Calculated properties

crystal  case  method  remark  result
chlorinated monoclinic HfO2(-111), with 2.3 terminal Cl and 6.9 bridging Cl per nm²  reaction Mo(CO)6 → Mo(CO)5* + CO, 1.31 nm² cell, gas at 10 Pa  transition-state theory on r2SCAN+rVV10  not checked against measurements; includes the strain of a crowded layer  Arrhenius desorption energy E_des of the gaseous product, T = 250 °C 0.07 eV; log10 of the prefactor of desorption of the gaseous product in s⁻¹ at 250 °C 13.6; common logarithm of k_des in s⁻¹ for the volatile product at 250 °C 12.9
OH-terminated amorphous SiO2 (4.1 OH nm⁻²)  reaction [C8H17O3P]H* + Ru(EtCp)2 → [C8H17O3P]Ru(EtCp)* + EtCpH (Ru(EtCp)2 = bis(ethylcyclopentadienyl)ruthenium) at a full inhibitor layer of octylphosphonic acid (bound by OctPO3H2 + OH* → PC8H18O3* + H2O; 4.1 per nm²), less one molecule per cell,, 1.45 nm² supercell, gas pressure 10 Pa  transition-state theory on optB88-vdW//r2SCAN+rVV10  not checked against measurements; one patch of a glass that a learned potential made; the reference layer relaxed to a lower form; the separated products may be too high; the slab has a lower form; with estimated vibrations  Arrhenius desorption energy E_des of the gaseous product, T = 250 °C 1.70 eV; common logarithm of k_des in s⁻¹ for the volatile product at 250 °C 4.1
native oxide of Co metal (wurtzite CoO(0001) model, 5.7 bridging OH groups per nm²)  reaction Ru(tmm)(CO)3 → Ru(tmm)(CO)2* + CO (Ru(tmm)(CO)3 = tricarbonyl(trimethylenemethane)ruthenium) at a full inhibitor layer of butylphosphonic acid (bound by BuPO3H2 → PC4H10O3* + H*; 2.8 per nm²), less one molecule per cell,, 1.40 nm² supercell, gas pressure 10 Pa  transition-state theory on rev-vdW-DF2//r2SCAN+rVV10  not checked against measurements; a product has no bond to the surface, and might desorb; the separated products may be too high; this method nearly closes the oxide's gap; with estimated vibrations  Arrhenius desorption energy E_des of the gaseous product, T = 250 °C 0.82 eV; common logarithm of k_des in s⁻¹ for the volatile product at 250 °C 7.8
hydroxylated monoclinic ZrO2(-111), with 4.5 bridging OH per nm², carrying the product of O-H* + MoOF4 → O-MoOF3* + HF  reaction MoOF3* + H2 → MoHOF2* + HF, 1.33 nm² supercell, gas pressure 10 Pa  transition-state theory on ωB97M-V//r2SCAN+rVV10  not checked against measurements  Arrhenius desorption energy E_des of the gaseous product, T = 250 °C 0.34 eV; common logarithm of k_des in s⁻¹ for the volatile product at 250 °C 11.9
bare TiN(100) slab  reaction C2F3O2* + H2 → CF3COOH + H* at a full inhibitor layer of CF3COOH (bound by CF3COOH → C2O2F3* + ½ H2; 5.6 per nm²), 1.78 nm² supercell, gas pressure 10 Pa  transition-state theory on optB88-vdW//r2SCAN+rVV10  r2SCAN+rVV10 missed its lab check on layers' densities and losses  Arrhenius desorption energy E_des of the gaseous product, T = 250 °C 1.24 eV; common logarithm of k_des in s⁻¹ for the volatile product at 250 °C 6.7
native oxide of molybdenum, modeled as amorphous MoO3 with 4.1 OH per nm²  reaction O-H* + Ru(EtCp)2 → O-Ru(EtCp)* + EtCpH (Ru(EtCp)2 = bis(ethylcyclopentadienyl)ruthenium) at a full inhibitor layer of pyridine (bound by pyridine → C5H4N* + H*; 2.0 per nm²), less one molecule per cell,, 1.46 nm² supercell, gas pressure 10 Pa  transition-state theory on optB88-vdW//r2SCAN+rVV10  not checked against measurements; a structure isn't fully relaxed; one patch of a glass that a learned potential made; with estimated vibrations  Arrhenius desorption energy E_des of the gaseous product, T = 250 °C 1.10 eV; common logarithm of k_des in s⁻¹ for the volatile product at 250 °C 8.0
amorphous WO3 with 4.1 OH per nm² (a model of tungsten's native oxide)  reaction C5H13O3Si* + H* → C5H14O3Si at a full inhibitor layer of trimethoxy(propyl)silane (bound by Si(nPr)(OMe)3 + H* → SiC5H13O2* + CH4O; 2.0 per nm²), 1.46 nm² cell  transition-state theory on r2SCAN+rVV10  this method missed its lab check on layers' densities and losses; one patch of a glass that a learned potential made; other bonds change too; the reference surface relaxed to a lower form  Arrhenius desorption energy E_des of the gaseous product, T = 250 °C 1.76 eV; log10 of the prefactor of desorption of the gaseous product in s⁻¹ at 250 °C 20.5; common logarithm of k_des in s⁻¹ for the volatile product at 250 °C 3.5
amorphous Si3N4 with 4.3 NH2 and 4.3 NH per nm²  reaction [C8H17O3P]H* + Ru(EtCp)2 → [C8H17O3P]Ru(EtCp)* + EtCpH (Ru(EtCp)2 = bis(ethylcyclopentadienyl)ruthenium) at a full inhibitor layer of octylphosphonic acid (bound by OctPO3H2 + NH2* → PC8H18O3* + NH3; 4.3 per nm²), less one molecule per cell,, 1.16 nm² cell, gas at 10 Pa  transition-state theory on ωB97M-V//r2SCAN+rVV10  not checked against measurements; its edge-sharing tetrahedra may be unusually reactive; one patch of a glass that a learned potential made; the reference layer relaxed to a lower form; the separated products may be too high; the slab has a lower form; with estimated vibrations  Arrhenius desorption energy E_des of the gaseous product, T = 250 °C 1.95 eV; common logarithm of k_des in s⁻¹ for the volatile product at 250 °C -0.2
bare copper(111)  reaction [C2H4S2]H* + HfCl4 → [C2H4S2]HfCl3* + HCl at a full inhibitor layer of 1,2-ethanedithiol (bound by ethanedithiol → C2H5S2* + ½ H2; 6.1 per nm²), 1.48 nm² supercell, gas pressure 10 Pa  transition-state theory on optB88-vdW//r2SCAN+rVV10  not checked against measurements; the separated products may be too high; with estimated vibrations  Arrhenius desorption energy E_des of the gaseous product, T = 250 °C 0.36 eV; common logarithm of k_des in s⁻¹ for the volatile product at 250 °C 11.3